## GaB4N3P2 (space group R3m), +1% biaxial strain in the (0001) plane
PBEsol results
lattice strain perpendicular to the (0001) planes: -0.263 %

## Nb3Mo3CoAg (space group R3), +1.5% biaxial strain in the (0001) plane
PBE results
lattice strain perpendicular to the (0001) planes: -1.794 %

## SiGe (space group R3m), biaxially strained by +1% in the (0001) plane
PBEsol results
lattice strain perpendicular to the (0001) planes: -0.407 %

## PbNi3SnS2 (space group R-3m), +1.2% biaxial strain in the (0001) plane
PBE results
lattice strain perpendicular to the (0001) planes: -1.271 %